Calculated properties

[MACE-MPA-0 (machine-learned potential)] TiSiC2 [P3m1]: bulk modulus B = 176 GPa
[MACE-MPA-0 (machine-learned potential)] CaZrFe4 [F-43m]: bulk modulus B = 110 GPa